First-principles data

Calculations on BiNiO5As (P-1) with r2SCAN+U yield a total magnetic moment per atom of 0.00 Bohr magnetons per atom.